With r²SCAN+D3(BJ), we obtain for C28H16N2 (C2/c) (under 4.5 GPa pressure) (remark: doubtful: the cell isn't fully relaxed; without LO-TO splitting) a highest phonon wavenumber at q = 0 (without LO–TO splitting) of 3279 cm⁻¹.
Calculations on C10H14N4O3 (P-1) (at 2 GPa) with HSE12s yield a calculated band gap of 3.17 eV.